Computed values

According to r²SCAN, ZnFe2GeN4 (I-4) has an atomic volume of 11.3 A^3/atom.